| Crystal | Space group | Theory | Computed band gap [eV] |
|---|---|---|---|
| CsTl₂FeCl₅ | I4/mcm | hybrid DFT (HSE06) | 3.50 |